Calculated properties

| crystal | symmetry | theory | remark | energy of mixing ΔE_mix (reference states: BePbZn2S4 and BePbCd2S4, both in space group I-42m) [meV/atom] |
|---|---|---|---|---|
| BePbZnCdS4 | I-4 | DFT-r2SCAN | doubtful: the cell and its end members may not have kept one structure | -8.005 |